formula; space group; system; method; remark; E_form [eV]
B₆P; R-3m, no. 166; B_P (q = 0), supercell of 28 atoms, under phosphorus-rich conditions; DFT (PBEsol); -; 4.50
ordered Sn₀.₅Ge₀.₅Se₀.₅Te₀.₅; R3m, no. 160; Hᵢ (q = 0), relative to the pure elements, supercell of 28 atoms; DFT (PBE); doubtful; 1.22
demicheleite-(Cl) (BiSCl); -; V_Cl (q = 0), relative to the pure elements, supercell of 24 atoms; PBE+D4; doubtful: it includes the strain energy of another functional's geometry; 2.87
ordered Ge₀.₅₆₂₅Si₀.₄₃₇₅; Pm, no. 6; V_Ge (q = 0) (site 5 of 9), supercell of 32 atoms, under germanium-rich conditions; DFT (PBE); doubtful: it includes the strain energy of another functional's geometry; 1.93
ordered Si₀.₃₇₅Ge₀.₆₂₅; P-43m, no. 215; Geᵢ (q = 0), supercell of 32 atoms, under silicon-rich conditions; DFT (r2SCAN); -; 4.56
SrIrP; P213; neutral Ir vacancy, 24-atom cell, from the pure elements; DFT (PBEsol); -; 1.78
PdAu₂; I4/mmm, no. 139; Pdᵢ (q = 0), supercell of 27 atoms, under gold-rich conditions; PET-OMat-S (machine-learned potential); -; 5.46
mitrofanovite Pt₃Te₄; R-3m, no. 166; V_Pt (q = 0) (next to 6 Te), supercell of 28 atoms, under tellurium-rich conditions; DFT (PBEsol); doubtful: it includes the strain energy of another functional's geometry; 1.93